Within r²SCAN+rVV10, cubic InAs (110) deposited on tetragonal Bi$_{2}$O$_{2}$Te (103) is found to have a separation work of 0.763 J/m^2, a d$_{min}$ (film–substrate) of 2.17 Å and an interface dipole barrier of 0.215 eV.
Within r²SCAN+rVV10, tetragonal ZrO$_{2}$ (001) deposited on cubic GeTe (100) is found to have a separation work of 0.518 J/m^2, a d$_{min}$ (film–substrate) of 1.91 Å and an interface dipole barrier of -0.398 eV.
body-centered tetragonal In (101) deposited on cubic AgCl (100) was studied in r²SCAN+rVV10 (remark: this method failed a lab check: work of separation), where its separation work equals 0.716 J/m^2.
Im-3m Ta(110) on Fd-3m Ge(110) was studied in r²SCAN+rVV10 (remark: this method failed a lab check: work of separation), where its separation work equals 3.29 J/m^2.